Simulation summary

formula	space group	case	theory	remark	result
LaSbFe2O6	#146	-	rSCAN	-	density of states within about 0.2 eV of the Fermi level 0.477 states/eV per atom; spin polarisation near the Fermi level -29.41 %; largest spin moment on one atom 3.757 μB
Na2F	#164	-	GGA-PBEsol	-	density of states within about 0.2 eV of the Fermi level 0.163 states/eV per atom; mean Fermi velocity 8.101 10⁵ m/s
PtTaRu2	#225	-	AM05+SOC	-	density of states within about 0.2 eV of the Fermi level 1.370 states/eV per atom; mean Fermi velocity 2.529 10⁵ m/s
magnesium hydride (MgH2)	#225	-	GGA-PBE	-	density of states within about 0.2 eV of the Fermi level 0.075 states/eV per atom; energy relative to the rutile structure 110.9 meV/atom
Hf2Zr2CN3	#44	-	r²SCAN	-	density of states within about 0.2 eV of the Fermi level 0.254 states/eV per atom
Ag2AuSn	#156	+1% (0001) biaxial strain	GGA-PBEsol	doubtful	density of states within about 0.2 eV of the Fermi level 0.316 states/eV per atom
V4Zn5	#139	+1.6% (001) biaxial strain	DFT-LDA	-	density of states within about 0.2 eV of the Fermi level 0.599 states/eV per atom; energy relative to the unstrained cell 3.017 meV/atom; mean in-plane stress, positive in tension 2.909 GPa
HgPSe2	#166	pressurized to 1.5 GPa	GGA-PBE	-	density of states within about 0.2 eV of the Fermi level 0.483 states/eV per atom; mean Fermi velocity 6.924 10⁵ m/s